compound & space group & method & remark & result \\
\hline
MnCo$_{4}$O$_{8}$ & P2$_{1}$/c & HSE & - & largest atomic moment 2.55 μB; magnetisation 0.00 T; lead of parallel spins over the best other order -27 meV per magnetic atom \\
NiZn$_{4}$O$_{5}$ & R3m & r2SCAN+U & - & largest atomic moment 1.66 μB; magnetisation 0.00 T; lead of parallel spins over the best other order -5 meV per magnetic atom \\
Fe$_{10}$BiO$_{16}$ & C2/m & r2SCAN+U & - & largest atomic moment 3.96 μB; magnetisation 1.07 T; lead of parallel spins over the best other order -123 meV per magnetic atom \\
Ti$_{2}$GeO$_{2}$ & Immm & r²SCAN & the magnetic order is undecided & largest atomic moment 0.08 μB; magnetisation 0.01 T; size of the spin polarisation at Fermi level 2 %; lead of parallel spins over the best other order 1 meV per magnetic atom \\
Ti4RuGe & P21/m & r²SCAN & - & largest atomic moment 0.89 μB; magnetisation 0.00 T; size of the spin polarisation at Fermi level 0.00 %; lead of parallel spins over the best other order -18 meV per magnetic atom \\
RuTi$_{2}$O$_{6}$ & Pbcn & r²SCAN & - & largest atomic moment 1.15 μB; magnetisation 0.00 T; lead of parallel spins over the best other order -5 meV per magnetic atom \\
In2MoO5 & Immm & r2SCAN+U & - & largest atomic moment 1.00 μB; magnetisation 0.00 T; size of the spin polarisation at Fermi level 0.00 %; lead of parallel spins over the best other order -27 meV per magnetic atom \\
AuMnF$_{3}$ & P1 & r2SCAN+U & the magnetic order is undecided & largest atomic moment 4.01 μB; magnetisation 0.67 T; size of the spin polarisation at Fermi level 26 %; lead of parallel spins over the best other order 0.0 meV per magnetic atom \\
LiMnP & Pbam & r²SCAN & - & largest atomic moment 3.98 μB; magnetisation 0.00 T; lead of parallel spins over the best other order -379 meV per magnetic atom \\
Pd$_{2}$NiO$_{3}$ & Pm & r²SCAN & - & largest atomic moment 1.62 μB; magnetisation 0.00 T; size of the spin polarisation at Fermi level 0.00 %; lead of parallel spins over the best other order -108 meV per magnetic atom \\
Ti$_{3}$Sr$_{5}$Si$_{16}$N$_{28}$ & P$\bar{4}$3m & r²SCAN & - & largest atomic moment 0.49 μB; magnetisation 0.04 T; size of the spin polarisation at Fermi level 100 %; lead of parallel spins over the best other order 15 meV per magnetic atom \\
MnThSiH & P4/nmm & r²SCAN & - & largest atomic moment 3.01 μB; magnetisation 0.00 T; size of the spin polarisation at Fermi level 0.00 %; lead of parallel spins over the best other order -53 meV per magnetic atom \\
Ta$_{2}$Mg$_{3}$N$_{4}$ & P6$_{3}$/mmc & r²SCAN & the magnetic order is undecided & largest atomic moment 0.08 μB; magnetisation 0.06 T; size of the spin polarisation at Fermi level 36 % \\
TaCoNaO$_{4}$ & P1 & r2SCAN+U & the magnetic order is undecided & largest atomic moment 2.59 μB; magnetisation 0.15 T; lead of parallel spins over the best other order -37 meV per magnetic atom \\
VCrTe$_{4}$ & P2/m & r2SCAN+rVV10 & the magnetic order is undecided & largest atomic moment 3.03 μB; magnetisation 0.00 T; size of the spin polarisation at Fermi level 0.00 %; lead of parallel spins over the best other order -3 meV per magnetic atom \\
Co$_{2}$Mg$_{3}$ & P4$_{1}$32 & revTPSS & - & largest atomic moment 1.47 μB; magnetisation 0.41 T; size of the spin polarisation at Fermi level 8 %; lead of parallel spins over the best other order 51 meV per magnetic atom \\